ZrNb2CN2 [I4mm] by r2SCAN => lattice constant a 3.164 Å, lattice constant c 13.71 Å, density 7.670 g/cm³, mean distance to the nearest neighbour 2.198 Å
AlB5N6 [P3m1], +1.5% isotropic strain within the (0001) plane by r2SCAN => lattice constant a 2.684 Å, lattice constant c 13.11 Å, density 3.350 g/cm³, mean distance to the nearest neighbour 1.576 Å, shortest distance from N to its first shell of neighbours 1.528 Å, longest distance from N to its first shell of neighbours 1.640 Å
InAlP2 [P-4m2] by r2SCAN => lattice constant a 4.013 Å, lattice constant c 5.690 Å, density 3.692 g/cm³, mean distance to the nearest neighbour 2.425 Å, shortest distance from Al to its first shell of neighbours 2.388 Å, longest distance from Al to its first shell of neighbours 2.388 Å
HfHgS2 [P3m1] by r2SCAN => lattice constant a 3.615 Å, lattice constant c 9.470 Å, density 6.866 g/cm³, mean distance to the nearest neighbour 2.779 Å